DFT results

| Formula | Space group | System | Method | Remark | Result |
|---|---|---|---|---|---|
| wurtzite GaN | P63mc | B on Ga's site next to a vacancy of Ga, charge 0, C1 symmetry, local vibrational mode: the highest of 6 | HSE06 at r2SCAN's lattice | the ground state's spin is unsure | harmonic frequency ω 823 cm^-1 |
| amorphous Ga-Zn-O with Ga:Zn = 5:1 | - | O atom (bonded to 1 Ga and 2 Zn; 3.19 Å from the defect) at interstitial H (charge +1; as a hydroxyl; nearest metals Ga at 2.3 Å, Ga at 2.4 Å, Ga at 2.7 Å, Ga at 2.9 Å and Ga at 3.0 Å) | LAK on r2SCAN geometries | such values missed their lab check; a learned potential made the glass | C_Q(¹⁷O) 4.59 MHz |
| H$_{2}$* → 2 H* on Si-terminated tetragonal WSi$_{2}$(112) with 7.2 F atoms per nm² preadsorbed | - | cell cross-section 1.24 nm^2 | r2SCAN+rVV10//rev-vdW-DF2 | not checked against measurements; the surface itself rearranges; may include a further rebuilding of the surface | energy change of the surface reaction, each species adsorbed on its own -0.69 eV |
| arsenic selenide | #12 | Ca$_\text{As}$ center, at the 4i position with 6 Se nearest neighbours, average bond length 2.68 Å, under the growth conditions giving the lowest formation energy, Δμ(Ca) = -4.65 eV, Δμ(As) = -0.31 eV vs. the elemental references | r2SCAN+rVV10 with HSE06 band edges | not checked against measurements | formation energy (charge -1, Fermi level at VBM) 1.04 eV; defect formation energy E^f for a mid-gap Fermi level 0.51 eV |